Calculated properties

Within r²SCAN, V4Cr2C3H3 [C2/m] (no spin) is found to have a shear modulus of 171 GPa and a Young's modulus of 426 GPa.
Within r²SCAN, intermetallic KAu2Bi [P63/mmc] is found to have a volume of 30.7 Å³/atom.
Within HSE06, Cs3YF6 [Fm-3m] is found to have a calculated least direct gap of 7.83 eV, a density of 4.00 g/cm³ and an energy above competing phases of 33 meV/atom.
As1 N1 Nb2 [P63/mmc] was studied in PBE, where its net magnetic moment equals 0.00 μB/atom.
Within r²SCAN, Ge2 Mn5 P1 [Cmcm] is found to have a volume of 13.4 Å³/atom.
the lithium ruthenium zinc phosphide LiRu4ZnP4 [I4mm] was studied in r²SCAN, where its net magnetic moment equals 0.00 μB/atom.
intermetallic WFe4NiAl4 [R-3m] was studied in r²SCAN, where its density equals 8.00 g/cm³, its energy above competing phases equals 65 meV/atom, its cohesive energy equals 4.81 eV/atom and its states at Fermi level equals 0.21 per eV per atom.
Within r²SCAN+rVV10, the gadolinium yttrium phosphide Gd2Y3P4 [P-3m1] is found to have a density of 5.33 g/cm³, an energy above competing phases of -1 meV/atom, a cohesive energy of 5.64 eV/atom and a states at Fermi level of 0.15 per eV per atom.